Computed values

Compound	Space group	Case	Functional	Remark	Magnetic moment [μB/atom]
monoclinic Tm<sub>2</sub>Si<sub>2</sub>O<sub>7</sub>	C2/m	-	DFT-PBEsol	not the ground state	0.36
double perovskite OsFeCa<sub>2</sub>O<sub>6</sub>	P2<sub>1</sub>/c	-	SOGGA	doubtful	0.20
cubic ReSrF<sub>6</sub>	Fm-3m	(001) surface plane, 13.0 Å thick	HISS	-	0.38
tetragonal Cr<sub>2</sub>V	I4/mmm	(001) surface plane, 8.6 Å thick	DFT (r2SCAN)	doubtful	0.70
tetragonal GaCoMn	I4mm	-	hybrid DFT (HSE06)	-	1.73
monoclinic Ni<sub>4</sub>CaSrF<sub>12</sub>	C2/m	-	hybrid DFT (HSE06)	-	0.44
monoclinic V<sub>2</sub>ZrHfS<sub>8</sub>	C2/m	isolated sheet, 1 ML	DFT (LDA)	-	0.17
tetragonal Pd<sub>3</sub>Rh	I4/mmm	-	DFT (LDA)	-	0.15
MgYCo2Cu2	Imm2	-	DFT (r2SCAN)	-	0.31
Li2OsCl6	R-3	-	rVV10	-	0.22
cubic RuPu	Pm-3m	(110) surface plane, 9.4 Å thick	DFT (LDA)	doubtful	2.16
(100) SmNi₂Si₂ surface	I4/mmm	7.9 Å film	DFT-PBEsol	-	1.15
monoclinic CoC<sub>4</sub>N<sub>2</sub>H<sub>8</sub>O<sub>4</sub>	C2/m	isolated sheet, 1 ML	SOGGA	-	0.16
cubic FeLiCs<sub>2</sub>Cl<sub>6</sub>	Fm-3m	(110) surface plane, 14.1 Å thick	hybrid DFT (HSE06)	not the ground state	0.50
rhombohedral HNiOCl	R3m	-	hybrid DFT (HSE06)	-	0.50
orthorhombic CuCo<sub>2</sub>Ru<sub>3</sub>	Amm2	(010) surface plane, 5.2 Å thick	DFT (r2SCAN)	doubtful	0.89